## double antiperovskite Li₆OSI₂
HSE06 results
calculated smallest direct gap: 4.605 eV